Computed values

formula & symmetry & system & functional & remark & result \\
\hline
Ga2NP & R3m & -2% uniaxial strain along [1-100] & optB88-vdW & - & density of states within about 0.2 eV of the Fermi level 0.075 states/eV per atom \\
YAgSe2 & C2 & - & r2SCAN & - & formation energy -1.43 eV/atom \\
Cr6PdPtN2 & Fm-3m & +4.5% shear strain between [001] and [110] & PBEsol & doubtful: two programs disagree under PBEsol & magnetic moment 0.15 μB/atom \\
PdNiAgIn2 & P3m1 & at 12 GPa & HSE06 & - & calculated band gap 0.00 eV \\
TiCu3 & Fm-3m & - & r2SCAN+D3(BJ) & - & density of states within about 0.2 eV of the Fermi level 0.677 states/eV per atom; mean Fermi velocity 3.553 10⁵ m/s \\
Hg6S2Te3Se & P1 & - & r2SCAN & without LO-TO splitting & highest zone-center phonon 244 cm-1 \\
Ca2Al2Se5 & P-3m1 & +1.5% biaxial strain in the (0001) plane & r2SCAN+D3(BJ) & - & calculated band gap 1.26 eV \\
NbSnPtS6 & P3m1 & - & rVV10 & - & lowest optical phonon at the zone centre (negative if imaginary) 24.92 cm⁻¹ \\